Simulation summary

| compound | space group | case | method | remark | result |
|---|---|---|---|---|---|
| monoclinic IGZO (InGaZnO4) | P2/m | complex formed by a hafnium substitutional on indium and the gallium vacancy, ordered cations, on the In site with 6 O neighbours (mean 2.19 Å), spin 0 μB at q = +2 and 1 μB at q = +1, metastable configuration at q = +2 and +1 | HISS | the same atoms are lower as another defect; the spin is unsure; may be a broken-symmetry spin state; an unsure charge correction; such values missed their lab check | relaxation energy (charge +2, from the geometry of charge +1) 1.20 eV; Huang Rhys factor (charge +2, from the geometry of charge +1) 44; effective phonon energy (charge +2, along the +2/+1 configuration coordinate) 23 meV; relaxation energy (charge +1, from the geometry of charge +2) 1.47 eV; Huang Rhys factor (charge +1, from the geometry of charge +2) 44; effective phonon energy (charge +1, along the +2/+1 configuration coordinate) 30 meV |
| zinc-blende silicon carbide | - | boron substitutional on silicon, N↑ − N↓ equivalent to 1 μB at q = 0 and 0 μB at q = -1 | HSE | such barriers missed their lab check, and real ones can be far lower | classical capture barrier from the configuration-coordinate curves (electron capture at charge 0) 0.13 eV |
| Al(N(CH3)2)2(Me-AMD) adsorbed on the Al/Co-terminated CoAl(110) surface | - | Me-amd: N,N'-dimethylacetamidinate | detailed balance with unit sticking on optB88-vdW//rev-vdW-DF2 | the same calculation in rev-vdW-DF2 missed its lab check on binding energies | log10 of the desorption rate constant in s⁻¹ (200 °C) -1.4; log10 of the desorption rate constant in s⁻¹ (300 °C) 2.7 |
| unsupported 6-cation-layer HfO2 (001) slab cleaved from the monoclinic P21/c phase | - | p(2×1), clean surfaces, 1 Be on Hf sites plus 1 O vacancy per 53 Å², dopants one cation layer below the surface | r²SCAN on r²SCAN+rVV10 geometries | the same calculation in r2SCAN+rVV10 missed its lab check; the doped film is only metastable with the dopants in the middle | segregation energy from the film's middle (negative if favorable) -0.986 eV per Be |
| one Sb adatom on a bare (001)-oriented surface of the tetragonal W2N polymorph with the β-Mo2N crystal structure | - | - | rev-vdW-DF2 | the same calculation in r2SCAN+rVV10 missed its lab check on barriers; the surface is metastable, as it has a lower form | hopping diffusion barrier in the easiest direction 1.732 eV |
| clean GaSb(110) | - | etch step *SbH + HF(g) → F (on 1 Ga) + *SbH-H (HF splitting its H-F bond; once the site has reacted with 1 HF), lateral cell size: 1.58 nm² | rev-vdW-DF2//r²SCAN+rVV10 | not checked against measurements | activation barrier (from the adsorbed state) 0.92 eV; transition-state energy (relative to the separated reactants) 0.29 eV; reverse barrier 0.34 eV |
| amorphous In2O3 | - | O atom (neighbours In at 2.11 Å (which has 5 O), In at 2.14 Å (6 O), In at 2.18 Å (5 O); 3.76 Å from the defect) at an O vacancy with one H 2.5 Å away (charge -1; as H on metal; the missing O was bonded to 3 In; the metals nearest to the vacant site are In at 1.7 Å, In at 2.0 Å, In at 2.5 Å, In at 3.3 Å and In at 4.0 Å) | LAK ΔSCF on r²SCAN geometries | not checked against measurements; a learned potential made the glass; it may ionize in a larger cell; metals trap two of the electrons, and in HSE06 such forms are almost never as stable as charge +1; without the cell's charged background, about 0.2 eV higher per unit of positive charge | core-level O 1s binding-energy shift (relative to its element's mean in the defect-free film) -0.50 eV |
| SiO2 on the polar planes of GaN | - | Ga atom (bonded to 4 N at 1.83 to 1.94 Å; 1.8 Å from the defect's centre; 1.6 Å into the GaN from the interface at the N face (000-1) of GaN) at an N dangling bond (backed by three Ga) (charge -1; 1.0 Å into the GaN from the interface at the N face (000-1) of GaN) in a stack | r²SCAN ΔSCF on HSE06 geometries | atoms' shifts narrowly missed their lab check; one small model of the interface | core-level Ga 2p binding-energy shift (relative to the mean line inside the GaN without the defect) -1.13 eV |
| wurtzite gallium nitride | P63mc | complex formed by a boron substitutional on gallium and a scandium substitutional on gallium, lowest-energy structure taken separately for each charge | r²SCAN | not checked against measurements | relaxation volume (charge 0) -7.6 Å³; slope of the formation energy with tensile biaxial strain in the (001) plane (charge 0) 121 meV/%; slope of the formation energy with tensile strain under uniaxial stress along [100] (charge 0, minimum over orientations) 36 meV/%; slope of the formation energy with tensile strain under uniaxial stress along [100] (charge 0, maximum over orientations) 51 meV/% |
| HF2⁻-induced Si–Si cleavage of Si(SiH3)(OH)2-SiH3 in water (cluster model for Si) | - | 1 M etchant, 2 more waters treated explicitly, associative channel | LC-ωPBE-D3(BJ)/SMD//B3LYP-D4 | this method missed its lab check | Gibbs energy barrier at 25 °C (largest rise from the reactants or any minimum reached first) 74.2 kJ/mol; log10 of the Eyring rate per bond in s⁻¹ (25 °C, 1 mol/L of etchant) -0.2 |
| α-quartz germanium dioxide | - | complex formed by a fluorine substitutional on oxygen and the oxygen vacancy, lowest-energy structure taken separately for each charge | DD-r²SCAN | its two charges lie on unlike sites or axes; not checked against measurements | transition level above valence band (+1/-1) 5.46 eV; pressure coefficient of the transition level's height above the valence band (+1/-1) -16 meV/GPa; pressure coefficient of the transition level's depth below the conduction band (+1/-1) 63 meV/GPa |
| N2H4* dissociation to NH2NH* + H* on Cl/Ru(0001) with 5.9 Cl atoms/nm² | - | periodic surface cell of 1.02 square nanometres | optB88-vdW//rev-vdW-DF2 | not checked against measurements | reaction energy (each species adsorbed separately) 0.06 eV |
| H:Si(100)-2×1 with both atoms of every dimer singly terminated | - | reaction Si-H* + Ge2H6 → Si-GeH3* + GeH4 (ligand exchange on a hydrogen-ended surface; GeH3 = germyl), computational cell spanning 1.18 nm^2 | r²SCAN+rVV10 | - | length of the new Ge-Si bond in the product 2.83 Å |
| gaseous GaF2I | - | name: difluoroiodogallium | binary-encounter-Bethe (BEB) theory on Hartree-Fock orbitals with an ωB97M-V threshold | this method missed its lab check | peak total electron-impact ionization cross section 8.62 Å² |
| cubic zirconium carbide (ZrC) | Fm-3m | bismuth substitutional on carbon, element-rich limits at μ_i = μ_i(pure element) or where a vacancy formation energy reaches zero, other compounds neglected | RPBE on r²SCAN geometries | not checked against measurements | solution energy (Zr-rich, Bi from bulk Bi) 5.84 eV; solution energy (C-rich, Bi from bulk Bi) 6.72 eV |
| corundum (alumina) | - | arsenic substitutional on aluminum, N↑ − N↓ equivalent to 1 μB at q = -1 and 0 μB at q = -2 | r²SCAN | such energies were too low in their lab check | vertical photoionization energy (electron release from charge -2) 3.16 eV; vertical emission energy if radiative (hole capture at charge -2) 3.99 eV |
| indium zinc oxide (amorphous, 1 In per 3 Zn) | - | O atom (bonded to 1 In and 3 Zn; 3.57 Å from the defect) at interstitial H (charge -1; as a hydroxyl; nearest metals Zn at 2.4 Å, Zn at 2.9 Å, In at 2.9 Å, Zn at 2.9 Å and In at 3.0 Å) | LAK on r²SCAN geometries | such values missed their lab check; a learned potential made the glass; it may ionize in a larger cell; metals trap two of the electrons, and in HSE06 such forms are almost never as stable as charge +1; includes a lasting rearrangement of the glass | quadrupole coupling C_Q of ¹⁷O -1.64 MHz |
| clean AlN(10-10) | - | ordered monolayer of the alcohol C12H26O (R-OH → RO* + H*, R = dodecyl, H* on a surface anion), surface density 4.32 molecules per nm², 2 in each cell | rev-vdW-DF2 | not checked against measurements | reaction energy per molecule (from the uncoated surface and the gas, negative if favourable) -4.05 eV; reaction energy per area (from the uncoated surface and the gas, negative if favourable) -17.5 eV/nm² |
| alpha-quartz SiO2 | P3221 | Mg on Si's site next to interstitial K, charge 0, spin 1/2, about C1 symmetry | r²SCAN on HSE06 geometries | HSE06, which gave the structure, may spread the hole too far | net spin on all the K atoms 0.01 electrons; net spin on all the Mg atoms -0.01 electrons; net spin on all the O atoms 1.00 electrons; net spin on all the Si atoms 0.00 electrons |
| amorphous In-Ga oxide (In:Ga = 1:5) | - | O atom (neighbours Ga at 1.83 Å (which has 4 O), Ga at 1.89 Å (4 O), Ga at 2.14 Å (5 O); 1.45 Å from the defect) at an O vacancy (charge +2; the missing O was bonded to 1 In and 2 Ga; nearest metals Ga at 1.7 Å, Ga at 2.3 Å, In at 2.5 Å, Ga at 3.0 Å and Ga at 3.2 Å) | LAK ΔSCF on r²SCAN geometries | not checked against measurements; a learned potential made the glass; without the cell's charged background, about 0.2 eV higher per unit of positive charge | core-level O 1s binding-energy shift (relative to its element's mean in the defect-free film) 0.07 eV |
| Ni(CH2CHCH2)2* dissociation to Ni(CH2CHCH2)* and CH2CHCH2* on the mixed Ni/Si termination of NiSi(010) (b < a < c setting) | - | - | rev-vdW-DF2 | - | Ni-C distance in the transition state (breaking bond) 2.60 Å; magnitude of the transition state's imaginary frequency (rigid slab) 36 cm-1; net Bader charge on the adsorbate in the transition state -1.37 e; zero-point correction to the forward barrier -0.01 eV |
| bare Ge(100) with asymmetric dimers in a p(2×2) arrangement | - | reaction Ti(NMe2)3* → Ti(NMe2)2* + NMe2* (further dissociation; following Ti(NMe2)4 → Ti(NMe2)3* + NMe2*; the grafted Ti is bonded to one Ge of the surface), 1.28 nm² simulation cell | rev-vdW-DF2//r²SCAN+rVV10 | not checked against measurements; the reference surface isn't in its lowest form | activation barrier 2.77 eV; reverse barrier 0.09 eV |
| one HF molecule on free-standing monolayer h-BN with a four-atom pore (one N and its three nearest neighbours) whose 6 edge atoms are each terminated by one H | - | - | HSE06-D3(BJ) on r²SCAN+rVV10 geometries | r2SCAN+rVV10 missed its lab check on the few such cases measured | adsorption energy (in its physisorption well, negative if bound) -0.300 eV |
| adsorbed SiHCl3 on CoSi(100) (mixed Co/Si termination, CO precoverage 3.4 nm⁻²) | - | periodic surface cell of 1.17 square nanometres | optB88-vdW//rev-vdW-DF2 | the same calculation in rev-vdW-DF2 missed its lab check on clean surfaces; an adsorbed state may be short-lived | adsorption energy (negative if bound) -1.50 eV |